Crystal, Symmetry, System, Functional, Remark, Result
Ba2Na4Sn2SeS5Te2, Cm, -, PET-OMat-S+D3(BJ) (machine-learned potential), -, lowest zone-center optical phonon frequency (negative if imaginary) 33.24 cm^-1
Y4SbTe3, Cmmm, -, SevenNet-l3i5 (machine-learned potential), -, lowest zone-center optical phonon frequency (negative if imaginary) -44.24 cm^-1
CS2, P42/mnm, biaxially strained by +2.25% in the (001) plane, HSE06+D3, -, lowest zone-center optical phonon frequency (negative if imaginary) 37.34 cm^-1
V2Ir3Ag, P4/mmm, -, PET-OMAD-S (machine-learned potential), -, lowest zone-center optical phonon frequency (negative if imaginary) 57.15 cm^-1
YTaGa, P4/nmm, -, HISS, -, lowest zone-center optical phonon frequency (negative if imaginary) 104.1 cm^-1
Mn2FeSi, I4/mmm, -, PBEsol, doubtful, lowest zone-center optical phonon frequency (negative if imaginary) 179.4 cm^-1
Ti3NbZn8, P3m1, -, PET-OMat-S (machine-learned potential), -, lowest zone-center optical phonon frequency (negative if imaginary) 83.18 cm^-1
TiNb2PtCu6, P4mm, -, PET-OMat-S (machine-learned potential), -, lowest zone-center optical phonon frequency (negative if imaginary) 50.29 cm^-1
HfWZr2Si4, Pmm2, -, HISS, -, lowest zone-center optical phonon frequency (negative if imaginary) 33.22 cm^-1
Cu4HF3, Pm-3m, -, PET-MAD-S 1.6 (machine-learned potential), -, lowest zone-center optical phonon frequency (negative if imaginary) -367.4 cm^-1
γ-Li3PO4, -, biaxially strained by +2% in the (010) plane, r²SCAN, -, lowest zone-center optical phonon frequency (negative if imaginary) 88.98 cm^-1
Mg2SiSe4, P-3m1, -, PBEsol, -, lowest zone-center optical phonon frequency (negative if imaginary) 61.28 cm^-1; energy at which optical absorption first reaches 10 per micrometre 3.110 eV; reflectance at 589 nm 23.98 %; refractive index n (λ = 589 nm) 2.916; imaginary part of the refractive index at 589 nm 0.094; refractive index n (λ = 193 nm) 2.509